Calculated properties

| compound | system | method | eQV_zz/h at the ¹⁷O nucleus [MHz] | Voronoi spin population of the atom [electrons] |
|---|---|---|---|---|
| baddeleyite-type HfO$_2$ | La$_{\mathrm{Hf}}$-Li$_{\mathrm{i}}$ complex, charge +1, spin 1/2, about C1 symmetry, nucleus: O with 1 O at 2.13 Å and 4 Hf at 2.18 to 2.73 Å, with the most spin | r2SCAN on HSE06 geometries | -8.28 | 0.545 |